DFT results

Formula & Space group & System & Method & Remark & Result \\
\hline
ZrSnS4 & C2/m & - & DFT (LDA) & - & density of states within about 0.2 eV of the Fermi level 0.154 states/eV per atom \\
Ti4MoGeSi2 & Imm2 & - & DFT-PBEsol & - & volume 14.7 Å³/atom \\
La2NBr2 & P-3m1 & - & SG4 & doubtful: it includes the strain energy of another functional's geometry & formation energy -1.73 eV/atom \\
Hf2Fe7 & C2/m & sheared by +2.25% between the [100] and [010] axes & PBEsol+DMFT & - & largest lasting moment of a d shell in the paramagnet 1.509 μB; largest instantaneous moment of a d shell 2.249 μB; mass enhancement of the quasiparticles 2.935 \\
In7AlSb8 & Amm2 & - & r2SCAN0 & - & volume 33.6 Å³/atom \\
C6F8O4 & P-1 & external pressure of 1.5 GPa & TPSSh & - & calculated smallest direct gap 4.110 eV \\
Ca8BiAsTe4Br2 & C222 & - & hybrid DFT (HSE06) & - & calculated smallest direct gap 1.448 eV; hole mass (harmonic mean over directions) 0.377 m_e \\
Ca2HfO4 & I4/mmm & at 15 GPa & DFT-PBEsol & - & shear modulus (Hill average) 84.95 GPa; Young's modulus (Hill average) 223.2 GPa; elastic constant C11 424.6 GPa; elastic constant C12 72.15 GPa; elastic constant C13 111.6 GPa \\